Crystal  System  Theory  Remark  Result
Mo(CO)6/SiH3CH3 thermal ALD process for MoSi2 on Si-terminated hexagonal MoSi2(10-11)  doses: 10 Pa for 2 s then 100 Pa for 10 s, with 5 s purges  a mean-field microkinetic model on optB88-vdW//rev-vdW-DF2 (worse than guessing on published processes)  this model missed its lab check; the model has no sink for the precursor's carbon, so any that stays limits growth; saturation is unsure, as dense layers rebuild the surface; no growth of MoSi2, with solid C favoured; that may be false, as this functional puts deposition too far uphill  net growth per cycle (GPC) of Mo at 300 °C 0.00 atoms/nm²; net growth per cycle (GPC) of Si at 300 °C 0.00 atoms/nm²; net growth per cycle (GPC) of Mo at 400 °C 0.00 atoms/nm²; net growth per cycle (GPC) of Si at 400 °C 0.00 atoms/nm²
two-step (AB) thermal ALD of Mo on single-crystal Mo(111), A = MoO2I2, B = B2H6  doses: 10 Pa for 2 s then 100 Pa for 10 s, with 5 s purges  a mean-field microkinetic model on r2SCAN+rVV10//rev-vdW-DF2 (worse than guessing on published processes)  this model missed its lab check; a real surface may go on oxidising; saturation is unsure, as dense layers rebuild the surface; no growth of Mo, with solid B favoured; that may be false, as this functional puts deposition too far uphill; the precursor alone deposits more if its residues can form a compound  net growth per cycle (GPC) of Mo at 400 °C 0.00 atoms/nm²